Calculated properties

At the r2SCAN meta-GGA level, TiHf6Zr2 (space group Amm2) shows an average distance from Hf to its 11 nearest neighbors of 3.138 angstrom.